Simulation summary

crystal  case  theory  remark  result
low quartz (silicon dioxide)  Nb_Si, total magnetic moment 1 μB for q = 0 and 2 μB for q = -1  r²SCAN  from an extrapolated curve; such values missed their lab check  E_rel (q = -1, from the q = 0 geometry) 1.20 eV; Huang–Rhys S of the final charge state -1 after a vertical transition at the geometry of charge state 0 30
the gas-phase ligand exchange NbF5 + SiH2I2 → NbF4I + SiH2FI  -  ωB97X-D3(BJ)  -  change in entropy from reactants to products at 298 K and 1 bar 14.8 J/(mol K); ΔZPE of reaction 1.1 kJ/mol
zircon-type hafnium orthosilicate  B_O  r2SCAN with HSE06 band edges  -  most positive stable charge state 5 e; lowest stable defect charge state -3 e
C-type yttrium(III) oxide  Ni_Y, energetically preferred configuration in each charge state  DD-r2SCAN  the supercell may bias an open shell's anisotropy; not checked against measurements  minimum principal component of the elastic dipole tensor for q = 0 (positive = expansive) -18.1 eV; second-largest principal component of the elastic dipole tensor for charge state 0 (positive if the defect expands the lattice) -11.4 eV; elastic dipole tensor, max. principal value (q = 0, > 0 for expansion) -9.1 eV
hydrogen-covered silicon (001) 2×1 surface  reaction H* + H* → H2(g) (recombinative desorption; both atoms leave one Ge atom) with both atoms from the first of two neighbouring top atoms that aren't dimerised (GeH-H and GeH-H), 2.36 nm² supercell  rev-vdW-DF2//r2SCAN+rVV10  r2SCAN+rVV10 missed its lab check on barriers  forward activation energy 1.53 eV; activation energy of the reverse reaction starting from the adsorbed products 0.64 eV
process e⁻ + Ru(O2CH)2 → Ru(O2CH)⁻ + O2CH (DEA, gas phase)  -  B2GP-PLYP-D3(BJ)//ωB97X-D3(BJ)  not checked against measurements  thermodynamic energy threshold E_thr at 0 K 3.49 eV
H2O adsorbed on GaN(0001), with H on three in four of the top Ga atoms  coverage 0.95 per nm², intact  rev-vdW-DF2//r2SCAN+rVV10  not checked against measurements; the slab has an unscreened polarization field  adsorption energy E_ads (negative = exothermic) -1.18 eV
the gas-phase dissociative electron attachment e⁻ + SiH3CH2SiH2Me → SiH3CH2SiH2 + CH3⁻  parent molecule: 1,3-disilabutane  ωB97M-V//ωB97X-D3(BJ)  not checked against measurements  thermodynamic energy threshold E_thr at 0 K 3.80 eV
W(110) clean surface  reaction SiMe3(NMe2) → SiMe3* + NMe2* (dissociative adsorption), 1.13 nm² supercell  r2SCAN+rVV10  -  ΔE_ZPE of adsorption, prior to reaction -0.02 eV; change in zero-point energy from the separated reactants to the product -0.07 eV
rutile TiO2 with 1 Al for Ti and 1 interstitial H in 8 formula units  lowest arrangement found, (110) film at 0% biaxial strain, space group P1, the ideal rutile cell's axes a ≤ b  GGA-PBEsol  the same calculation in r2SCAN+rVV10 missed its lab check; the cell is polar, so this may be a frozen ferroelectric's response; r2SCAN+rVV10 missed a lab check of how strain shifts anatase's soft mode; undoped rutile TiO2 comes out much too soft  soft-mode frequency ω_s in the a direction 74 cm^-1; wavenumber of the soft transverse optical phonon polarised along b 98 cm^-1; frequency of the soft mode polarized along c 94 cm^-1; proportion of the ionic dielectric response along a arising from the soft phonon 0.11; soft-mode dielectric strength normalised to the sum over all polar phonons (E ∥ b) 0.31; relative weight of the soft mode in the phonon part of the permittivity (E ∥ c) 0.63
reaction CH3C(O)OOH + Si(OH)(NH2)(SiH3)2 → CH3COOH + Si(OH)(NH2)(SiH3)(OSiH3) in aqueous solution  pure water as a continuum only, non-dissociated solutes at 1 mol/L  LC-ωPBE-D3(BJ)/SMD//B3LYP-D4  checked against only a few measurements  change in Gibbs energy on reaction at 25 °C -531.9 kJ/mol
amorphous oxide of Ga and Zn in the atomic ratio 2:1  Zn atom (neighbours O at 1.92, 1.96, 1.97 and 1.99 Å; H at 1.77 Å; nearest metal Ga at 2.91 Å; 1.77 Å from the defect) at an O vacancy holding two H (charge +1; as two H on metals; the missing O was bonded to 2 Ga and 2 Zn; nearest metals Ga at 2.2 Å, Zn at 2.4 Å, Ga at 2.4 Å, Zn at 2.6 Å and Ga at 3.6 Å)  r²SCAN  a learned potential made the glass; this form is never the stable one in HSE06  local s spin magnetization inside the PAW sphere -0.008 electrons; α minus β p-electron population in the atom's PAW sphere 0.001 electrons; on-site d spin population (PAW sphere) 0.072 electrons
two-atom system of uncharged Mg and Br in free space  zero of energy at infinitely separated atoms, lowest electronic state obtained  scalar-relativistic LDA  not checked against measurements  interatomic potential at 0.5 Å 861.7 eV; interatomic potential at 0.7 Å 292.5 eV; interatomic potential at 0.8 Å 176.4 eV; interatomic potential at 0.9 Å 111.8 eV; interatomic potential at 1 Å 74.07 eV; interatomic potential at 1.1 Å 50.46 eV
reaction Ta(N(CH3)2)(NH2)* → Ta(N(CH3)2)(NH)* + H* on N-terminated ε-TaN(10-11)  -  RPBE//rev-vdW-DF2  -  E_TS − E_IS, with the adsorbed reactant as initial state 0.60 eV
a-InGaZnO4 obtained at a quenching rate of 3 K ps⁻¹  O atom (bonded to 2 In and 1 Ga; 3.36 Å from the defect) (the lower in coupling of 2 such) at interstitial H (charge +1; as a hydroxyl; nearest metals Zn at 2.4 Å, Zn at 2.4 Å, In at 2.5 Å, Ga at 2.6 Å and Ga at 2.9 Å)  LAK on r2SCAN geometries  such values missed their lab check; a learned potential made the glass; includes a lasting rearrangement of the glass  ¹⁷O quadrupolar coupling constant C_Q 3.80 MHz
amorphous In-Ga-Zn oxide (In:Ga:Zn = 5:1:3)  In atom (bonded to 6 O; 3.79 Å from the defect) at an O vacancy (charge +2; the missing O was bonded to 3 In and 1 Zn; nearest metals In at 2.3 Å, In at 2.7 Å, Zn at 2.7 Å, In at 2.8 Å and In at 3.4 Å)  r²SCAN  not checked against measurements; a learned potential made the glass; includes a lasting rearrangement of the glass; without the cell's charged background, about 0.2 eV higher per unit of positive charge; with the core hole its sign may differ  In 1s binding energy shift in the initial-state approximation, relative to the In mean in the pristine film 0.06 eV; In 1s BE shift (initial state only, same atom, defective minus pristine) -0.13 eV